Simulation summary

RaGe2Br6 (space group No. 123) | r²SCAN+rVV10 | calculated Kane parameter Ep for the transition across the lowest direct bandgap 6.06 eV | calculated optical absorption edge minus bandgap 0.06 eV
MgB2O4 (magnesium metaborate) (space group No. 15), gap: HSE06, wavelength: 157, thickness: 500 | r2SCAN | calculated Kane parameter Ep for the transition across the lowest direct bandgap 1.22 eV
ordered Ba0.5Sr0.5TiO3 (space group No. 225) | r2SCAN | calculated Kane parameter Ep for the transition across the lowest direct bandgap 0.00 eV
Ba2HfSbO6 (space group No. 65), gap: HSE06, wavelength: 589, thickness: 500 | r2SCAN | calculated Kane parameter Ep for the transition across the lowest direct bandgap 1.78 eV
BaInSnH (space group No. 156) | r2SCAN | calculated Kane parameter Ep for the transition across the lowest direct bandgap 12.56 eV
Na4BaSb2 (space group No. 166) | r²SCAN+rVV10 | calculated Kane parameter Ep for the transition across the lowest direct bandgap 3.90 eV | calculated optical absorption edge minus bandgap 0.07 eV
RbCuTiTe3 (space group No. 20) | r2SCAN | calculated Kane parameter Ep for the transition across the lowest direct bandgap 0.32 eV
K3In5Se8 (space group No. 89) | r²SCAN+rVV10 | calculated Kane parameter Ep for the transition across the lowest direct bandgap 1.24 eV
ZnSc2Se4 (space group No. 62), gap: G0W0, wavelength: 589, thickness: 500 | r2SCAN | calculated Kane parameter Ep for the transition across the lowest direct bandgap 0.05 eV
ThHfO4 (space group C2/c) | r2SCAN | calculated Kane parameter Ep for the transition across the lowest direct bandgap 0.02 eV
Hg2As3Br (space group No. 15) | r²SCAN+rVV10 | calculated Kane parameter Ep for the transition across the lowest direct bandgap 2.29 eV
elpasolite Cs2KLuF6, gap: HSE06, wavelength: 589, thickness: 500 | r2SCAN | calculated Kane parameter Ep for the transition across the lowest direct bandgap 0.75 eV
CsSnP (space group P63mc) | r2SCAN | calculated Kane parameter Ep for the transition across the lowest direct bandgap 1.17 eV
SiP2OF2 (space group No. 1) | r²SCAN+rVV10 | calculated Kane parameter Ep for the transition across the lowest direct bandgap 1.59 eV
Rb2CdO2 (space group No. 60) | r2SCAN | calculated Kane parameter Ep for the transition across the lowest direct bandgap 0.62 eV
K2Hg3Sn2F12 (space group No. 12), gap: HSE06, wavelength: 589, thickness: 500 | r2SCAN | calculated Kane parameter Ep for the transition across the lowest direct bandgap 2.63 eV